First-principles data

Task: estimate the DD-PBE0 on HSE06 geometries result for Ga_i in gallium mononitride (GaN) (charge +2, spin 1/2, about C3v symmetry, nucleus: N with 4 Ga at 1.95 to 1.97 Å, 2.73 Å from the atom with the most spin, mean of 3 alike).
Answer: isotropic ¹⁴N hyperfine coupling a 33.4 MHz, axial ¹⁴N hyperfine coupling b (A∥ = a + 2b) 3.79 MHz, quadrupole coupling eQVzz/h of ¹⁴N 0.57 MHz and net spin on the atom (in its Voronoi cell) 0.080 electrons